Calculated properties

## amorphous Fe58P21Si11W10
r2SCAN meta-GGA results
remark: a learned potential made the glass
dens.: 8.148 g/cm3
mean coordination: 11.4
bond length averaged over all bonds: 2.559 Å
per-atom formation energy: -0.0866 eV atom⁻¹

## melt-quenched amorphous 88TiO2·12PbO
r2SCAN+rVV10 results
remark: a learned potential made the glass
dens.: 4.628 g/cm3
Young modulus: 95.1 GPa
average cation coordination number: 5.66
bond length averaged over all bonds: 2.029 Å
per-atom formation energy: -3.13 eV atom⁻¹

## a-Mo50Ta18Si32
r2SCAN meta-GGA results
remark: a learned potential made the glass
dens.: 9.655 g/cm3
mean coordination: 12.2
bond length averaged over all bonds: 2.814 Å
per-atom formation energy: -0.134 eV atom⁻¹

## a-Ta56Ni24Ti20
r2SCAN meta-GGA results
remark: a learned potential made the glass
dens.: 12.78 g/cm3
mean coordination: 12.5
bond length averaged over all bonds: 2.860 Å
per-atom formation energy: -0.0166 eV atom⁻¹